Calculations on the second intermediate in the aqueous cleavage of the Si-Si bond of Si(OH)3-Si(SiH3)3 (a cluster model of silicon) by HF (3 further explicit waters, etchant at 1 mol/L, associative path; at this point: with the bond broken and a new group on the center) with B3LYP-D4/C-PCM yield a silicon–silicon separation along the bond to the leaving group of 4.202 angstrom, a silicon–fluorine distance in the new bond of 1.607 angstrom and an angle of the new bond relative to the bond to the leaving group of 145 deg.
Calculations on the first intermediate in the aqueous oxidation of the Si-Si bond of Si(SiH3)F2-SiH3 (a cluster model of silicon) by HO2⁻ (1 further explicit water, etchant at 1 mol/L, multistep oxidation; at this point: adduct) with B3LYP-D4/C-PCM yield a silicon–silicon separation along the bond to the leaving group of 2.348 angstrom, a silicon–oxygen distance in the new bond of 2.125 angstrom and an angle of the new bond relative to the bond to the leaving group of 87 deg.
With B3LYP-D4/C-PCM, we obtain for the intermediate in the aqueous oxidation of the Si-Si bond of SiH2(OH)-SiH3 (a cluster model of silicon) by H2O2 with HF (3 further explicit waters, etchant at 1 mol/L, its parts already together, multistep oxidation; at this point: adduct) a silicon–silicon separation along the bond to the leaving group of 2.350 angstrom.
With B3LYP-D4/C-PCM, we obtain for the fourth transition state in the aqueous cleavage of the Si-Si bond of Si(OSiH3)2(SiH3)-SiH3 (a cluster model of silicon under its native oxide) by F⁻ (3 further explicit waters, etchant at 1 mol/L, associative path; at this point: H transfer) a silicon–silicon separation along the bond to the leaving group of 4.118 angstrom and an imaginary frequency magnitude of 762 cm^-1.
With B3LYP-D4/C-PCM, we obtain for the second intermediate in the aqueous cleavage of the Si-Si bond of SiH2-Si on an edge of a ten-atom cage cut from silicon and capped with H, as on a (100) face (a cluster model of silicon) by NH2O⁻ (3 further explicit waters, etchant at 1 mol/L, associative path; at this point: with the bond broken and a new group on the center) a silicon–silicon separation along the bond to the leaving group of 2.905 angstrom, a silicon–oxygen distance in the new bond of 1.755 angstrom and an angle of the new bond relative to the bond to the leaving group of 178 deg.
With B3LYP-D4/C-PCM, we obtain for the second transition state in the aqueous cleavage of the Si-Si bond of SiF3-Si(SiH3)2GeH3 (a cluster model of SiGe) by HF2⁻ (3 further explicit waters, etchant at 1 mol/L, associative path; at this point: Si-F forms and H transfer) a silicon–silicon separation along the bond to the leaving group of 2.367 angstrom, an imaginary frequency magnitude of 126 cm^-1, an interatomic distance r(Si-F) for the developing bond of 2.388 angstrom and a ∠(incoming group···central atom–leaving group) of 80 deg.
Calculations on the first transition state of HF-induced aqueous scission of the Si-Si bond in SiH2(SiH3)-SiH3, a silicon cluster model (2 further explicit waters, etchant at 1 mol/L, associative path; at this point: Si-F forms and 2 H transfers) with B3LYP-D4/C-PCM yield a silicon–silicon separation along the bond to the leaving group of 2.350 angstrom, an imaginary frequency magnitude of 84 cm^-1, an interatomic distance r(Si-F) for the developing bond of 1.797 angstrom and a ∠(incoming group···central atom–leaving group) of 93 deg.
With B3LYP-D4/C-PCM, we obtain for the second intermediate in the aqueous cleavage of the Si-Si bond of SiF3-Si(GeH3)3 (a cluster model of SiGe) by water (3 further explicit waters, in pure water, associative path; at this point: with the bond broken and a new group on the center) a silicon–silicon separation along the bond to the leaving group of 4.206 angstrom, a silicon–oxygen distance in the new bond of 1.590 angstrom and an angle of the new bond relative to the bond to the leaving group of 79 deg.